[r²SCAN+rVV10] Li2SnI6 (P-31m): VB1–VB2 splitting = 0.00 eV
[r²SCAN] BaHfGe2O7 (C2): VB1–VB2 splitting = 0.08 eV
[r²SCAN+rVV10] thallium dilead pentabromide (I4/mcm, No. 140): VB1–VB2 splitting = 0.01 eV
[r²SCAN] Ge1 In2 K2 O6 (C2/m, No. 12): VB1–VB2 splitting = 0.05 eV
[r²SCAN] zinc selenate (Pnma, No. 62): VB1–VB2 splitting = 0.00 eV
[r²SCAN+rVV10] Br6 K1 Sr2 Tl1 (R3, No. 146): VB1–VB2 splitting = 0.56 eV
[r²SCAN] Sr2BN2I (P21/m): VB1–VB2 splitting = 0.00 eV
[r²SCAN+rVV10] B3 Br3 S3 (P21/c, No. 14): VB1–VB2 splitting = 0.00 eV
[r²SCAN] Au1 Cu1 O4 Y2 (P-6m2, No. 187): VB1–VB2 splitting = 0.15 eV
[r²SCAN+rVV10] C5H5CuN4 (Pca21, No. 29): VB1–VB2 splitting = 0.00 eV
[r²SCAN] O6 Pb1 Pt1 Ti1 (P-31c, No. 163): VB1–VB2 splitting = 0.00 eV
[r²SCAN] Ac2 In1 O7 Sb1 (Imma, No. 74): VB1–VB2 splitting = 0.20 eV
[r²SCAN] Ag7 Nb1 S6 (Pc, No. 7): VB1–VB2 splitting = 0.00 eV
[r²SCAN] Bi2 In1 Nb1 O7 (Imma, No. 74): VB1–VB2 splitting = 0.03 eV
[r²SCAN+rVV10] ordered BiOI0.5Br0.5 (P4mm, No. 99): VB1–VB2 splitting = 0.39 eV
[r²SCAN+rVV10] C7H12Li2O11S (P-1): VB1–VB2 splitting = 0.08 eV
[r²SCAN] Ba8 Bi4 O17 (I4mm, No. 107): VB1–VB2 splitting = 0.95 eV
[r²SCAN+rVV10] γ-InSe (R3m): VB1–VB2 splitting = 1.12 eV
[r²SCAN] Ag1 F4 In1 (Cmmm, No. 65): VB1–VB2 splitting = 0.21 eV
[r²SCAN+rVV10] C8H10BrNO (P-1, No. 2): VB1–VB2 splitting = 0.05 eV
[r²SCAN+rVV10] At1 Cd1 (P-3m1, No. 164): VB1–VB2 splitting = 0.75 eV
[r²SCAN+rVV10] vacancy-ordered double perovskite cesium chloroplatinate: VB1–VB2 splitting = 0.00 eV
[r²SCAN] In6 S19 Sn8 (P1, No. 1): VB1–VB2 splitting = 0.23 eV
[r²SCAN+rVV10] Ac1 Ba1 Br1 O2 (I4mm, No. 107): VB1–VB2 splitting = 0.08 eV
[r²SCAN] gallium(III) phosphide (P42/mnm, No. 136): VB1–VB2 splitting = 0.00 eV
[r²SCAN+rVV10] barium chloroplatinate (R-3m, No. 166): VB1–VB2 splitting = 0.12 eV
[r²SCAN+rVV10] K3 Nd1 Sm2 Te6 (C2/m, No. 12): VB1–VB2 splitting = 0.00 eV
[r²SCAN+rVV10] AuAsO2 (C2): VB1–VB2 splitting = 1.90 eV
[r²SCAN] Na1 O12 P3 Sn2 (R-3c, No. 167): VB1–VB2 splitting = 0.04 eV
[r²SCAN+rVV10] Cs2CeCl4F2 (C2/m): VB1–VB2 splitting = 0.00 eV
[r²SCAN] Ce1 N6 Sr2 Ta2 (I4/mmm, No. 139): VB1–VB2 splitting = 0.34 eV
[r²SCAN] F6 Fr2 Tl1 Y1 (Fm-3m, No. 225): VB1–VB2 splitting = 2.02 eV